Simulation summary

[r²SCAN on r²SCAN+rVV10 geometries] O-precovered Ru(0001) (0.25 ML, hcp sites, 2×2), surface O atom (bonded to Ru, and to Si of the adsorbate; 0.8 Å above the adsorbate-free surface's top heavy atom) beside reacted SiH2(NHtBu)2 (split into C8H20N2Si (on O and Ru) and 2 × H (on Ru)), coverage 0.57 per nm² (remark: other products may be lower): Bader charge of O (ground state) = -1.32 e, Bader charge of O (with the core hole, counting its charge) = -0.85 e
[r²SCAN+rVV10] GaMe3 adsorbed on fluorinated hexagonal La2O3(0001), with 15.0 F per nm², coverage 0.83 per nm², intact (remark: one of several forms of this termination; the surface is metastable, as it has a lower form): deformation energy of the surface = 0.11 eV, deformation energy of the adsorbate = 0.13 eV, interaction energy of the deformed adsorbate and surface = -1.27 eV, nonlocal dispersion term of the adsorption energy = -0.38 eV
[transition-state theory on PBEsol with r²SCAN+rVV10's prefactor] a single Hf adatom at a B step (with a triangular microfacet) of Al(111) (remark: the same calculation in r2SCAN+rVV10 missed its lab check on barriers; the adatom is metastable, as it's lower once it enters or rearranges the surface; the prefactor is assumed, and may be tenfold off; only a scale, as the barrier is under 3 kT): rate per path of descending the step by exchange (25 °C) = 7.1e+11 s⁻¹, rate per path of descending the step by exchange (100 °C) = 8.6e+11 s⁻¹, rate per path of descending the step by exchange (250 °C) = 1.1e+12 s⁻¹, rate per path of descending the step by exchange (400 °C) = 1.2e+12 s⁻¹
[binary-encounter-Bethe (BEB) theory on G0W0 levels//ωB97X-D3(BJ)] gaseous AsHI, name: hydridoiodoarsenic (remark: this method missed its lab check): peak total electron-impact ionization cross section = 10.5 Å²
[optB86b-vdW] AbC BaC-stacked ZrSSe on SnSe2, with ZrSSe ordered Se-Zr-S from the bottom, sites lettered from the bottom, anions in capitals, strained to a common lattice (remark: not checked against measurements; sensitive to the choice of valence shells): energy relative to AbC AcB stacking = -11.27 meV per unit cell, interlayer spacing between the facing atomic planes = 3.014 Å
[ωB97M-V/C-PCM//B3LYP-D4] Si–O bond cleavage in Si(OH)F2-OH by HF with H3O⁺ in aqueous solution, 3 further explicit waters, etchant at 1 mol/L, its parts already together, associative path (remark: this method missed its lab check): Gibbs energy of the product complex relative to the separated reactants (25 °C) = 10.8 kJ/mol
[r²SCAN on HSE06 geometries] low quartz (O2Si), Zr-Li pair (Zr_{Si}–Li_{i}), charge 0, spin 1/2, about C2 symmetry, nucleus: O with 2 Si at 1.60 to 1.62 Å, 3.86 Å from the atom with the most spin, mean of 2 alike: quadrupole coupling eQVzz/h of ¹⁷O = -4.81 MHz, net spin on the atom (in its Voronoi cell) = 0.002 electrons
[DD-PBE0 on HSE06 geometries] zinc-blende GaAs [F-43m], interstitial Ti, charge +1, spin 3/2, about Td symmetry, nucleus: Ti with 4 Ga at 2.63 Å and 6 As at 2.85 Å, part of the defect and with the most spin: net spin on the atom (in its Voronoi cell) = 1.955 electrons
[DFT-HSE06] baddeleyite (O2Zr), substitutional Rh on the Zr site (Rh_{Zr}), charge 0, spin 1/2, about C1 symmetry, nucleus: O with 1 Rh at 2.07 Å and 3 Zr at 2.17 to 2.29 Å, 2.07 Å from the atom with the most spin: principal ¹⁷O hyperfine value (smallest in size) = 2.56 MHz, principal ¹⁷O hyperfine value (middle in size) = 3.98 MHz, principal ¹⁷O hyperfine value (largest in size) = -5.87 MHz, core-polarization part of the isotropic ¹⁷O hyperfine coupling = 1.13 MHz
[DFT-r2SCAN] V [Im-3m, #229], in tension along [111], other stresses relaxed: volume change (at 22.5% tensile strain) = 6.2 %, volume change (at 25% tensile strain) = 7.5 %
[r²SCAN+rVV10] ferroelectric Pca2_1 Hf0.5Zr0.5O2(001) film sandwiched between N-terminated TiN(111) electrodes under short-circuit conditions, 8 cation planes thick, ordered alloy, rock-salt TiN strained to fit the film, abrupt single-domain model, polarization counted from cubic fluorite, planes counted from the interface that the polarization points away from (remark: not checked against measurements; an electrode reconstructed): mean cation Bader charge in cation plane 1 = 2.62 e, mean cation Bader charge in cation plane 2 = 2.67 e, mean cation Bader charge in cation plane 3 = 2.67 e, mean cation Bader charge in cation plane 4 = 2.67 e, mean cation Bader charge in cation plane 5 = 2.67 e, mean cation Bader charge in cation plane 6 = 2.67 e
[DFT-r2SCAN] diamond cubic Si, Au-H pair (Au_{Si}–H_{i}), in its lowest form at each charge: relaxation volume (charge -1, Fermi level at the valence band top) = 5.0 Å³, relaxation volume (charge -1, Fermi level at the conduction band bottom) = 7.8 Å³, slope of the formation energy with tensile biaxial strain in the (001) plane (charge -1, Fermi level at the valence band top, minimum over orientations) = -66 meV/%, slope of the formation energy with tensile biaxial strain in the (001) plane (charge -1, Fermi level at the valence band top, maximum over orientations) = -24 meV/%, slope of the formation energy with tensile strain under uniaxial stress along [110] (charge -1, Fermi level at the valence band top, minimum over orientations) = -79 meV/%, slope of the formation energy with tensile strain under uniaxial stress along [110] (charge -1, Fermi level at the valence band top, maximum over orientations) = 17 meV/%
[HSE06 ΔSCF on r²SCAN geometries] amorphous In-Ga mixed oxide with a molar In-to-Ga ratio of 1:5, O atom (of a hydroxyl; neighbours Ga at 1.91 Å (which has 5 O), Ga at 1.96 Å (5 O); H at 0.986 Å; 0.99 Å from the defect) at interstitial H (charge -1; as a hydroxyl; nearest metals Ga at 2.4 Å, Ga at 2.5 Å, Ga at 2.5 Å, Ga at 2.7 Å and Ga at 2.8 Å) (remark: a learned potential made the glass; metals trap two of the electrons, and in HSE06 such forms are almost never as stable as charge +1; without the cell's charged background, about 0.2 eV higher per unit of positive charge): core-level O 1s binding-energy shift (relative to its element's mean in the defect-free film) = 1.25 eV
[harmonic transition-state theory on r²SCAN+rVV10//rev-vdW-DF2] reaction NiCp(NO)* → Ni(NO)* + (Cp)* on Ni-terminated δ-Ni2Si(100) (axes b < a < c) precovered with 3.8 Cl per nm², 1.05 nm² cell (remark: the same calculation in rev-vdW-DF2 missed its lab check on clean surfaces' barriers; the layer rearranges into a higher form than its reference, and a lower one may exist; an adsorbate's ring lies on the surface, and has nearly left its metal; the barrier may be too high, as the path starts above the reactants' lowest state; may be too fast, as any rise to the separated fragments isn't counted): log10 of the forward rate constant in s⁻¹ (200 °C) = -0.9, log10 of the forward rate constant in s⁻¹ (300 °C) = 1.7, log10 of the forward rate constant in s⁻¹ (400 °C) = 3.5
[DFT-HSE06] ordered Hf0.5Zr0.5O2 [P2_1, #4], Ag in an interstitial position (Ag_{i}), an ordered alloy, with the pure elements as reservoirs (remark: a lower state may be missing; the guest may have taken a host atom's site; not checked against measurements): formation energy with Fermi level at valence band top (charge -1) = 11.61 eV
[DFT-HSE06] cubic O3Y2 [Ia-3, #206], F-Zr pair (F_{O}–Zr_{Y}), charge -1, spin 1/2, on the Y site with 6 O at a mean 2.28 Å, about C1 symmetry, nucleus: Y with 6 O at 2.24 to 2.39 Å, 3.77 Å from the atom with the most spin (remark: hardly checked against measurements for such a metal; the orbital term is left out, and may be large; the isotropic part lacks core polarization): principal ⁸⁹Y hyperfine value (smallest in size) = -23.4 MHz, principal ⁸⁹Y hyperfine value (middle in size) = -24.3 MHz, principal ⁸⁹Y hyperfine value (largest in size) = -32.9 MHz
[binary-encounter-Bethe (BEB) theory on G0W0 levels//ωB97X-D3(BJ)] gaseous SiCl2(OH), name: dichloro(hydroxo)silicon (remark: not checked against measurements): electron energy at the peak of the ionization cross section = 72 eV
[PBEsol on rescaled r²SCAN geometries] AlPt [P2_13, #198], freestanding 0.73-nm-thick (100)-oriented thin film, 6 atomic layers, both faces Al/Pt-terminated and cut 0.92 Å above the next Al/Pt layer, with 4.2 H atoms/nm² adsorbed in an ordered layer on the top face, 300 K, current along the more conductive in-plane <100> axis (remark: not checked against measurements): ballistic conductance per width = 3.32 G₀/nm, ballistic conductance per cross-sectional area = 0.353 ×10¹⁵ S/m², ratio to the bulk's ballistic conductance per area = 1.69, ratio to the bulk's conductivity (at the same constant relaxation time) = 1.54, ratio to the clean film's ballistic conductance (along the same crystal direction) = 0.722
[DFT-HSE06] monoclinic HfO2, W-H pair (W_{Hf}–H_{i}), net spin 2 μB at charge -1 and 1 μB at charge -2, in a metastable form at charge -1 (remark: such values missed their lab check): relaxation energy (charge -1, from the geometry of charge -2) = 1.62 eV, Huang Rhys factor (charge -1, from the geometry of charge -2) = 67, effective phonon energy (charge -1, along the -1/-2 configuration coordinate) = 21 meV, relaxation energy (charge -2, from the geometry of charge -1) = 1.15 eV, Huang Rhys factor (charge -2, from the geometry of charge -1) = 43, effective phonon energy (charge -2, along the -1/-2 configuration coordinate) = 22 meV
[LDA on r²SCAN+rVV10 geometries] a shorted capacitor of wurtzite Al0.67Sc0.33N (0001) between Mo(110) electrodes, 8 cation planes thick, ordered alloy with zigzag chains of the rarer cation, bcc Mo strained to fit the film, single domain, with Si in place of all the outermost cations at its top interface, at the top electrode (remark: the same calculation in r2SCAN+rVV10 missed its lab check; an interface reacted; includes any change in the interface's bonding): change in the electron barrier on polarization switching (pointing away from the electrode minus toward it) = -1.16 eV
[r²SCAN+rVV10] initially bare monoclinic WO3(001), after replacing 0.9 O per nm² by 2 Cl each, 1.08 nm² cell: mean Bader charge (added Cl bonded to 1 W) = -0.50 e, mean Cl-W bond length (added Cl bonded to 1 W) = 2.325 Å
[BEEF-vdW + harmonic transition-state theory on rescaled rev-vdW-DF2 geometries and vibrations] S migration toward the Si-terminated (111) face of NiSi2 from below, 2.0 S atoms/nm², from its most stable site up to 2.58 Å deep to that on the surface (remark: not checked against measurements; a host atom moved far off its site; metastable, as a structure with a displaced host atom lies lower; the saddle leads to a state with a displaced host atom): log10 of the rate constant in s⁻¹ (200 °C) = 12.0, log10 of the rate constant in s⁻¹ (300 °C) = 12.2, log10 of the rate constant in s⁻¹ (400 °C) = 12.3
[DD-PBE0 on HSE06 geometries] θ-Al2O3 [C2/m, #12], Hf-vacancy pair (Hf_{Al}–V_{O}), charge 0, spin 1/2, on the Al site with 6 O at a mean 1.93 Å and the O site with 3 Al at a mean 1.79 Å, about Cs symmetry, nucleus: Al with 3 O at 1.78 to 1.83 Å, 2.86 Å from the atom with the most spin, mean of 2 alike (remark: the isotropic part lacks core polarization): isotropic ²⁷Al hyperfine coupling a = 200 MHz, axial ²⁷Al hyperfine coupling b (A∥ = a + 2b) = 15.2 MHz
[DFT-HSE06] wurtzite GaN [P6_3mc, #186], In-Mn pair (In_{Ga}–Mn_{Ga}), charge +2, spin 1, about C1 symmetry, nucleus: Ga with 4 N at 1.92 to 2.03 Å, 3.19 Å from the atom with the most spin: quadrupole coupling eQVzz/h of ⁶⁹Ga = 27.9 MHz, field-gradient asymmetry η = 0.10, net spin on the atom (in its Voronoi cell) = 0.008 electrons, net s spin on the atom (in its PAW sphere) = 0.003 electrons, net p spin on the atom (in its PAW sphere) = 0.006 electrons, net d spin on the atom (in its PAW sphere) = -0.001 electrons
[LAK ΔSCF on r²SCAN geometries] amorphous phase of In-Ga-Zn-O with 5:1:6 cation stoichiometry, O atom (of a hydroxyl; neighbours Zn at 2.04 Å (which has 4 O), Ga at 2.15 Å (5 O), In at 2.31 Å (5 O); H at 0.967 Å; 0.97 Å from the defect) at interstitial H (charge -1; as a hydroxyl; nearest metals Zn at 2.5 Å, Zn at 2.6 Å, Ga at 2.7 Å, In at 2.7 Å and In at 2.8 Å) (remark: a learned potential made the glass; it may ionize in a larger cell; metals trap two of the electrons, and in HSE06 such forms are almost never as stable as charge +1; includes a lasting rearrangement of the glass; without the cell's charged background, about 0.2 eV higher per unit of positive charge): core-level O 1s binding-energy shift (relative to its element's mean in the defect-free film) = 1.66 eV
[DFT-r2SCAN] O2Ti [P4_2/mnm, #136], rutile-type structure, in shear on (110) along [001], other stresses relaxed: stiffness of the softest long-wavelength acoustic wave (at 1.4% shear strain) = 46.7 GPa
[r²SCAN-D4//PBE0-D3(BJ)] gas-phase reaction CH2CCHNH2 → CH2CCNH + H2 (remark: not checked against measurements): reaction enthalpy at 298 K = 128.0 kJ/mol
[DD-RSH-CAM] 3R-MoS2, Pd in an interstitial position (Pd_{i}) (remark: a lower state may be missing; a further charge may be stable; this method missed its lab check): only stable charge = 0.00 e
[HSE06+D3(BJ)//r²SCAN+rVV10] lone Pd adatom on an octahedrally coordinated (1T) ZrS2 monolayer (remark: the same calculation in r2SCAN+rVV10 missed its lab check on metal adatoms): adsorption energy from the free atom (negative if bound) = -3.537 eV
[HSE06 + transition-state theory with r²SCAN prefactors] a-In-Al-Zn-O (In:Al:Zn = 3:1:2) containing an H_i defect, 154-atom sample no. 1 (remark: a learned potential made the glass; the activation energy is too high, to judge by measurements on In-Ga-Zn oxides): log10 of the defect's diffusivity in cm²/s (charge +1, at 100 °C) = -18.3, log10 of the defect's diffusivity in cm²/s (charge +1, at 200 °C) = -14.7, log10 of the defect's diffusivity in cm²/s (charge +1, at 300 °C) = -12.4, log10 of the defect's diffusivity in cm²/s (charge +1, at 400 °C) = -10.7
[ωB97X-D3(BJ)] precursor complex in the gas-phase ligand metathesis of RhF6 with BCl3 giving RhClF5 and BCl2F, quartet: Rh-F distance (bond that the reaction breaks) = 2.15 Å, Rh-F Mayer bond order (bond that the reaction breaks) = 0.23, B-Cl distance (bond that the reaction breaks) = 1.89 Å, B-Cl Mayer bond order (bond that the reaction breaks) = 0.91, Rh-Cl distance (bond that the reaction forms) = 3.81 Å, Rh-Cl Mayer bond order (bond that the reaction forms) = 0.00
[DFT-HSE06] silicon vacancy near the interface of SiO2 with the two polar faces of 4H-SiC in model 3, 5.8 Å into the 4H-SiC from interface 1, the Si face, (0001), of 4H-SiC against SiO2, at a site bonded to 4 C (remark: one site in one model; a metastable level; the defect moves or rebonds away from this site; includes a wider rearrangement of the stack; this method missed its lab check): transition level above valence band of 4H-SiC (+1/-1) = 2.19 eV